Simulation summary

Crystal  Space group  System  Theory  Remark  Result
CoCO3F  P-1  -  r2SCAN+U+rVV10  -  largest atomic moment 2.62 μB
CsEuYF7 (cesium europium yttrium fluoride)  Cm  (20-1) surface plane  r2SCAN+rVV10  -  surface energy 0.52 J/m2
Y2NbO5 (yttrium niobium oxide)  P212121  -  DFT-r2SCAN  the magnetic order is undecided  net magnetic moment 0.12 μB/atom
RbK3Si4  P-43n  (100) surface  DFT-r2SCAN  -  ionization energy 2.63 eV